Simulation summary

r²SCAN run on diamond-cubic germanium [Fd-3m], Ru_Ge, at the measured lattice, charge 0 finished: Ge Bader charge averaged over 4 atoms located 2.4 Å from the center of the defect = 0.09 e, Ge Bader charge averaged over 12 atoms located 4.0 Å from the center of the defect = -0.01 e, Bader effective charge of an individual Ge atom at a distance of 4.7 Å from the defect center = 0.00 e